First-principles data

β-Si3N4 (P63/m), H–B complex (H_{i}–B_{Si}), charge -1, spin 1/2, about C1 symmetry, nucleus: N with 3 Si at 1.73 to 1.76 Å, 2.46 Å from the atom with the most spin by PBEsol on HSE06 geometries (remark: this charge is never the stable one) → isotropic ¹⁴N hyperfine coupling a 3.76 MHz, axial ¹⁴N hyperfine coupling b (A∥ = a + 2b) 2.64 MHz, quadrupole coupling eQVzz/h of ¹⁴N -2.13 MHz, net spin on the atom (in its Voronoi cell) 0.046 electrons